Calculated properties

r²SCAN+U gives double perovskite LiLa2MoO6 a ρ_calc of 6.27 g/cc and an energy relative to competing phases of -4 meV per atom.
r²SCAN+rVV10 predicts that hexagonal potassium nickel trichloride in P63/mmc has a ρ_calc of 2.94 g/cc, an energy relative to competing phases of -12 meV per atom and a cohesive energy of the solid of 3.56 eV/atom.
PBE gives hexagonal CoPdP in P-62m a ρ_calc of 8.80 g/cc, an energy relative to competing phases of 101 meV per atom, a cohesive energy of the solid of 4.58 eV/atom and a density of states at the Fermi level of 0.32 per eV per atom.
r²SCAN+D4 predicts that tetragonal P3BrCl14 in I4/m has a ρ_calc of 2.40 g/cc and an energy relative to competing phases of -8 meV per atom.
r2SCAN predicts that hexagonal KSrSb in P-62m has a ρ_calc of 3.49 g/cc, an energy relative to competing phases of 77 meV per atom and a cohesive energy of the solid of 2.65 eV/atom.
r2SCAN predicts that tetragonal Mn2OsPt3Zn2 in P4/mmm has a ρ_calc of 14.98 g/cc, a cohesive energy of the solid of 4.80 eV/atom and a density of states at the Fermi level of 0.543 per eV per atom.
r2SCAN gives orthorhombic NaCaVO4 in Cmcm a ρ_calc of 3.05 g/cc, an energy relative to competing phases of 13 meV per atom and a cohesive energy of the solid of 5.59 eV/atom.
r2SCAN predicts that alpha-zirconium phosphite in P-3 has a ρ_calc of 2.89 g/cc, an energy relative to competing phases of -25 meV per atom and a cohesive energy of the solid of 5.42 eV/atom.
r2SCAN gives monoclinic Tl8Bi2O7 in P2 (treated as non-magnetic) a ρ_calc of 9.14 g/cc.
LDA predicts that hexagonal ScNbN2 in P63/mmc has a ρ_calc of 6.65 g/cc and a density of states at the Fermi level of 0.01 per eV per atom.
r²SCAN+rVV10 gives trigonal HgAsO3 in P-31m a ρ_calc of 6.91 g/cc, an energy relative to competing phases of -8 meV per atom and a cohesive energy of the solid of 3.56 eV/atom.
r2SCAN gives cubic MnNiBeGa in F-43m a ρ_calc of 6.88 g/cc, a cohesive energy of the solid of 3.85 eV/atom and a density of states at the Fermi level of 0.38 per eV per atom.
r2SCAN gives rhombohedral Be10Al2C5N2 in R-3m (treated as non-magnetic) a ρ_calc of 2.69 g/cc and a cohesive energy of the solid of 5.39 eV/atom.
When KCu3S2 (C2/m) is measured, the density is 4.46 g/cm³ (CsAg3S2 type, X-ray density, X-ray diffraction). r2SCAN gives KCu3S2 in C2/m a ρ_calc of 4.58 g/cc, an energy relative to competing phases of 23 meV per atom and a cohesive energy of the solid of 3.65 eV/atom.
Experiment gives ZrSnF6 (phase not stated) a density of 4.21 g/cm³ (298 K). r²SCAN+U predicts that rhombohedral ZrSnF6 in R-3 has a ρ_calc of 3.27 g/cc and an energy relative to competing phases of 82 meV per atom.
r2SCAN gives monoclinic ordered Hf0.5Zr0.5O2 in P21 a ρ_calc of 8.20 g/cc, an energy relative to competing phases of 19 meV per atom and a cohesive energy of the solid of 7.66 eV/atom.
r²SCAN+rVV10 gives triclinic La2CuMnO6 in P-1 a ρ_calc of 7.06 g/cc and a cohesive energy of the solid of 6.09 eV/atom.
r2SCAN gives hexagonal TaIrGe in P63mc (treated as non-magnetic) a ρ_calc of 15.07 g/cc, a cohesive energy of the solid of 6.78 eV/atom and a density of states at the Fermi level of 0.166 per eV per atom.
As measured, Pb2MoO5 (C2/m) has a density of 7.1 g/cm³ (single crystal). PBE predicts that lanarkite-type dilead molybdate (treated as non-magnetic) has a ρ_calc of 6.57 g/cc and a cohesive energy of the solid of 5.15 eV/atom.
r2SCAN gives tetragonal KLiMnTe2 in I-4m2 a ρ_calc of 3.98 g/cc, an energy relative to competing phases of -10 meV per atom and a cohesive energy of the solid of 3.09 eV/atom.
r2SCAN gives LiMn6In2Ga2Sn2 in Amm2 a ρ_calc of 6.81 g/cc, an energy relative to competing phases of 39 meV per atom, a cohesive energy of the solid of 3.05 eV/atom and a density of states at the Fermi level of 0.36 per eV per atom.
Measurements on Na2SO4 (Fddd) find a cohesive energy of 2877.2 kJ/mol, or 4.26 eV per atom (enthalpy of atomisation at 298 K). Measurements on Na2SO4 (thenardite, Fddd) find a density of 2.663 g/cm³ (298 K, X-ray diffraction). PBE gives Na2SO4 in I-42m a ρ_calc of 2.02 g/cc, an energy relative to competing phases of 10 meV per atom and a cohesive energy of the solid of 4.32 eV/atom.
Measurements on PbTiO3 (P4mm) find a density of 7.9 g/cm³ (single crystal). PBE predicts that tetragonal PbTiO3 in P4mm has a ρ_calc of 7.14 g/cc, an energy relative to competing phases of -27 meV per atom and a cohesive energy of the solid of 5.83 eV/atom.
r²SCAN+rVV10 gives trigonal BiPoI in P3m1 a ρ_calc of 7.69 g/cc, an energy relative to competing phases of -40 meV per atom and a cohesive energy of the solid of 2.51 eV/atom.
r²SCAN+U predicts that monoclinic CrRuF7 in P21 has a ρ_calc of 4.13 g/cc and an energy relative to competing phases of 55 meV per atom.
PBE gives tetragonal Cs4AgBi in I41/amd a ρ_calc of 3.58 g/cc, an energy relative to competing phases of 21 meV per atom and a cohesive energy of the solid of 1.53 eV/atom.
PBE predicts that rhombohedral LaPt2Al in R-3m has a ρ_calc of 11.95 g/cc, an energy relative to competing phases of 10 meV per atom, a cohesive energy of the solid of 5.79 eV/atom and a density of states at the Fermi level of 0.34 per eV per atom.
PBE gives hexagonal CeAuIn in P-62m a ρ_calc of 10.06 g/cc, an energy relative to competing phases of -20 meV per atom, a cohesive energy of the solid of 3.88 eV/atom and a density of states at the Fermi level of 2.49 per eV per atom.
r²SCAN+U+rVV10 predicts that monoclinic Rb2Mn2Pd3Br12 in P21/m has a ρ_calc of 4.37 g/cc and an energy relative to competing phases of 48 meV per atom.
r²SCAN+U predicts that Na2MoO3(SeO3) in P213 has a ρ_calc of 3.63 g/cc and an energy relative to competing phases of -14 meV per atom.
r2SCAN predicts that hexagonal V4WGaC4 in P-6m2 has a ρ_calc of 8.05 g/cc, an energy relative to competing phases of 6 meV per atom, a cohesive energy of the solid of 6.51 eV/atom and a density of states at the Fermi level of 0.33 per eV per atom.
r²SCAN+rVV10 gives HgSc2Se4 in P-1 a ρ_calc of 5.71 g/cc, an energy relative to competing phases of 45 meV per atom and a cohesive energy of the solid of 4.29 eV/atom.